DFT results

| compound | system | theory | remark | activation energy Ea (reference: reactants adsorbed separately) [eV] |
|---|---|---|---|---|
| *CH₂CC(O)O + *O → *CHCC(O)O + *OH on Ir(100) | - | r²SCAN+rVV10//rev-vdW-DF2 | the same calculation in rev-vdW-DF2 missed its lab check | 1.07 |
| reaction Rh(MeCp)(chd)* + O* → Rh(chd)* + cyclo[C(CH3)(O)CHCHCHCH]* on Rh(111) precovered with 7.6 O per nm² | 1.57 nm² cell, chd: 1,3-cyclohexadiene | RPBE//rev-vdW-DF2 | includes a transfer of charge that depends on the cell, and is probably overstated; the layer has a lower arrangement that the search missed; the barrier may be too high, as the path starts above the reactants' lowest state; the layer rearranges into a higher form than its reference, and a lower one may exist; the search may have missed a lower arrangement of the layer; the path may rise further; only an estimate, as no saddle converged | 3.36 |